{"formula": "cassiterite (SnO2)", "case": "uniaxial strain ε = -0.8% along [001]", "xc": "rigid-ion Morse (force field)", "remark": "without LO-TO splitting", "highest zone-center phonon [cm⁻¹]": 859, "measured": "unstrained SnO2 (rutile, P42/mnm): highest zone-centre phonon = 776 cm⁻¹ (B2g Raman)"}
{"formula": "Ga7As6Sb", "sg": "R3m, no. 160", "case": "with the lattice vectors of In7As6Sb", "xc": "PBEsol", "mean distance to the nearest neighbour [Å]": 2.633, "mean distance from the Ga site to its 4 nearest neighbours [Å]": 2.664}
{"formula": "rubidium thallium bismuth oxide (RbTlBi2O4)", "sg": "C2, no. 5", "xc": "PBE+D3(BJ)", "hole mass (harmonic mean over directions) [m_e]": 2.005}
{"formula": "Th-Au compound ThAu2", "sg": "P6/mmm, no. 191", "case": "at p = 3 GPa", "xc": "r²SCAN+SOC", "calculated band gap [eV]": 0.0}